formula & symmetry & case & theory & result \\
\hline
ScNiAl & P-62m & NSP calculation & r2SCAN & bulk modulus 117 GPa \\
MgMnS2 & C2/c & - & r2SCAN & max. atomic moment 4.32 Bohr magnetons; saturation magnetic polarisation Js 0.00 T; lowest energy among non-FM spin configurations, referenced to FM -111 meV per magnetic atom \\